DFT results

## a-In–Ga–Zn–O with cation ratio In:Ga:Zn = 1:3:2, O atom (bonded to 1 In and 2 Ga; 3.19 Å from the defect) at interstitial H (charge -1; as a hydroxyl; nearest metals Zn at 2.6 Å, In at 2.6 Å, In at 2.7 Å, Ga at 3.0 Å and Ga at 3.1 Å)
HSE06 on r2SCAN geometries results
remark: such values missed their lab check; a learned potential made the glass; metals trap two of the electrons, and in HSE06 such forms are almost never as stable as charge +1; the sign means little, as η is near 1
quadrupole coupling C_Q of ¹⁷O: 2.98 MHz

## clean NiAl(110) slab, surface Al atom (bonded to 6 Ni and 3 Al, and to F of the adsorbate; 0.1 Å above the adsorbate-free surface's top heavy atom) beside reacted CF2 (split into CF (on Al and Ni) and F (on Al)), coverage 1.08 per nm²
PBEsol ΔSCF on r2SCAN+rVV10 geometries results
remark: its lab check passed, but had no case like this; its calibration, in a metal, may not carry over; other products may be lower
core-level Al 2p3/2 binding energy (from the Fermi level, calibrated to one measured line): 72.92 eV

## bare Cu(111), reaction [C2H2O2]H* + RuO4 → [C2H2O2]ORuO2(OH)* at a full inhibitor layer of acetic acid (bound by AcOH → C2H3O2* + ½ H2; 6.7 per nm²), 1.48 nm² cell
rev-vdW-DF2//r2SCAN+rVV10 results
remark: not checked against measurements
reaction energy (from the separated reactants to the adsorbed products): -0.71 eV

## isolated Xe⁰–Ba⁰ atom pair, lowest electronic state found, spin-unrestricted
scalar-relativistic r2SCAN results
expectation value of S² (3.75 Å apart): 0.00
expectation value of S² (4 Å apart): 0.00
expectation value of S² (4.4 Å apart): 0.00

## gaseous WH2Cp2, 10 Pa in 100 Pa of N2
unimolecular rate theory on PBE0-D3(BJ) results
remark: the same calculation in ωB97M-V missed its lab check on main-group rates; the fastest channel needs a change of spin, so may be far slower
log10 of an upper bound on the total one-step unimolecular decomposition rate in s⁻¹ (100 °C): -6.0
log10 of an upper bound on the total one-step unimolecular decomposition rate in s⁻¹ (200 °C): -0.8
log10 of an upper bound on the total one-step unimolecular decomposition rate in s⁻¹ (300 °C): 2.5
log10 of an upper bound on the total one-step unimolecular decomposition rate in s⁻¹ (400 °C): 4.8
temperature at which an upper bound on the total one-step unimolecular decomposition rate reaches 0.01 s⁻¹: 175 °C

## perovskite polymorph of SrTiO3, (111) film at 0% biaxial strain, space group R3c, pseudocubic axes a ≤ b ≤ c
PBEsol on r2SCAN+rVV10 geometries results
remark: this method missed its lab check; its symmetry isn't settled
optical permittivity along a: 6.27
optical permittivity along b: 6.25
optical permittivity along c: 6.25

## bare Ta(110), O atom (in C2H5O; bonded to C, and to 3 Ta of the surface) of reacted EtOH (split into C2H5O (on Ta) and H (on Ta)), coverage 0.81 per nm²
RPBE ΔSCF on r2SCAN+rVV10 geometries results
remark: not checked against measurements; other products may be lower
core-level O 1s binding-energy shift (relative to O bonded to H and C in gaseous EtOH, after adding the adsorbate-free surface's work function): -1.75 eV

## gaseous Rh(NH2NH)Cl2
ωB97X-D3(BJ) results
dipole moment: 7.09 D

## an isolated pair of neutral Kr and Mo atoms, lowest electronic state found, relative to the separate atoms
scalar-relativistic PBE0 results
remark: not checked against measurements
interaction energy (0.7 Å apart): 737.1 eV
interaction energy (0.8 Å apart): 464.4 eV
interaction energy (0.9 Å apart): 300.0 eV
interaction energy (1 Å apart): 195.6 eV
interaction energy (1.1 Å apart): 129.0 eV
interaction energy (1.2 Å apart): 85.80 eV

## the gas-phase oxygen transfer MoO2F2 + CO → MoOF2 + CO2
PBE0-D3(BJ)//ωB97X-D3(BJ) results
remark: the same calculation in ωB97M-V missed its lab check on transition metals' reaction enthalpies
reaction enthalpy at 298 K: 42.2 kJ/mol

## amorphous InGaZnO4 with 6.9 OH per nm², surface Ga atom (bonded to 3 O, and to Cl of the adsorbate; 1.3 Å below the adsorbate-free surface's top heavy atom) beside reacted Si2Cl6 (split into Cl5Si2 (on O) and Cl (on Ga)), coverage 0.86 per nm²
r2SCAN ΔSCF on r2SCAN+rVV10 geometries results
remark: its lab check passed, but had no case like this; one small patch, and a learned potential made the glass; the surface is metastable, as it has a lower form; other products may be lower
core-level Ga 2p3/2 binding-energy shift (relative to the substrate's own line): 0.76 eV
initial-state part of the Ga 2p3/2 shift (relative to the substrate's own line): 0.52 eV
final-state (screening) part of the Ga 2p3/2 shift (relative to the substrate's own line): 0.24 eV

## gas-phase reaction SnH3Cl → SnH2 + HCl
transition-state theory on r2SCAN-D4//PBE0-D3(BJ) results
remark: not checked against measurements
log10 of the high-pressure rate constant in s⁻¹ (200 °C): -6.1
log10 of the high-pressure rate constant in s⁻¹ (300 °C): -2.6
log10 of the high-pressure rate constant in s⁻¹ (400 °C): -0.1

## gaseous GeH3(OSiMe3)
PBE0-D3(BJ) results
Ge-H distance (centre to ligand): 1.532 Å
Ge-O distance (centre to ligand): 1.764 Å
intrinsic atomic orbital charge on the central Ge: 0.75 e
Bader charge on the central Ge: 1.70 e

## dissociation step [Ni(NO3)(H2O)5]⁺ = [Ni(NO3)(OH)(H2O)4] + H⁺ (aqueous), ligand, in any protonation state: nitrate
ωB97M-V/C-PCM//B3LYP-D4 with no outer waters and a literature proton hydration energy results
remark: the same calculation in ωB97M-V/SMD missed its lab check
pKa at 25 °C: 10.9

## wurtzite GaN with Lu on 50% of the cation sites, stress-free, one quasi-random Ga24Lu24N48 cell, single domain
r2SCAN meta-GGA results
remark: not checked against measurements
piezoelectric constant e33: 2.29 C/m²
piezoelectric constant e31: -0.57 C/m²
piezoelectric constant e15: -0.18 C/m²
piezoelectric constant e31,f of a clamped film: -2.22 C/m²

## isolated F⁰–Cl⁰ atom pair, lowest electronic state found, relative to the separate atoms
scalar-relativistic LDA results
remark: not checked against measurements
interaction energy (0.8 Å apart): 71.19 eV
interaction energy (0.9 Å apart): 37.71 eV
interaction energy (1 Å apart): 18.88 eV
interaction energy (1.1 Å apart): 8.198 eV
interaction energy (1.2 Å apart): 2.144 eV
interaction energy (1.3 Å apart): -1.223 eV

## hydrogen interstitial close to the amorphous Al2O3/amorphous InGaZnO4 interface, 1.7 Å into the amorphous InGaZnO4 from interface 1, bonded to 1 O at charge +1, bonded to 1 Ga + 1 In at charge -1
HSE06 hybrid DFT results
remark: one site in one model; one charge is only metastable; its depth differs with its charge; this method missed its lab check; includes rebonding
mass-weighted displacement ΔQ between the charge states (+1/-1): 12.9 amu^½ Å

## PtAl in P2_13, exchange of a host Al atom with a neighboring Al vacancy, 3.02 Å jump with fractional vector -0.19, 0.31, 0.5
RPBE + a wind-force scattering model results
remark: the same calculation in r2SCAN missed its lab check; its sign is often wrong in transition metals
electron-wind coefficient K, the wind's effective charge times the resistivity (negative if pushed along the electron flow) (current along the jump): -28 μΩ cm

## one In adatom on defective free-standing monolayer 1T-PtSe2 (one Pt vacancy), where it lands from above, in a periodic sheet of 47 atoms
HSE06+rVV10 on r2SCAN+rVV10 geometries results
highest filled level relative to the vacuum (on the atom's side): -5.09 eV
lowest empty level relative to the vacuum (on the atom's side): -4.22 eV

## antipolar orthorhombic (Pbca) HfO2, clamped to the polar phase's (001) plane at -1% biaxial strain, in its own lowest orientation
DFT-LDA results
remark: not checked against measurements
energy relative to the polar Pca21 film: -23.8 meV per formula unit

## H interstitial in amorphous In-Ga-Zn-O (In:Ga:Zn = 1:1:2), 162-atom sample no. 2
r2SCAN meta-GGA results
remark: a learned potential made the glass; the activation energy is too high, to judge by measurements
long-range migration barrier from the deepest site (charge +1): 0.98 eV

## amorphous In-Ga-Zn oxide (In:Ga:Zn = 4:2:3), O atom (bonded to 4 In at 2.12 to 2.37 Å), defect-free, quenched sample 1
LAK on r2SCAN geometries results
remark: such values missed their lab check; a learned potential made the glass
quadrupole coupling C_Q of ¹⁷O: -1.77 MHz

## hcp Ru in P63/mmc, H migration by the interstitial mechanism, path: the lowest for long-range travel along one line
DFT (PBEsol) results
migration barrier: 0.60 eV

## H-transfer step from adsorbed CH3CH2CH2CH2 to the Ir(211) surface, CH3CH2CH2CH2* → CH3CH2CHCH2* + H*
rev-vdW-DF2 results
remark: not checked against measurements
reaction energy (each species adsorbed separately): -0.81 eV